DFT results

- a shorted capacitor of wurtzite AlN (0001) between HfN(110) electrodes, 8 cation planes thick, rock-salt HfN strained to fit the film, abrupt single-domain model, at the interface that the polarization points toward: r²SCAN+rVV10 (remark: not checked against measurements; the film reconstructed here) areal density of Al(film)–Hf(electrode) contacts 24.0 per nm², shortest contact distance between film Al and electrode Hf atoms 2.73 Å, ⟨d⟩ of Al(film)–Hf(electrode) contacts 3.02 Å